Ti₃Nb₃SnSb [R3] by PET-OMat-S (machine-learned potential) -> formation energy -0.3 eV/atom
TiIr₃O₈ [C2/m] by DFT-PBE -> volume 11 Å³/atom
Co₄Cu [Cm], -2% uniaxial strain parallel to [100] by MEAM (force field) -> volume 11 Å³/atom
Zr3NbC4 [R-3m], +2% biaxial strain in the (0001) plane, other dimensions held by SevenNet-0 (machine-learned potential) -> energy relative to the unstrained cell 17.01 meV/atom, mean in-plane stress, positive in tension 10.31 GPa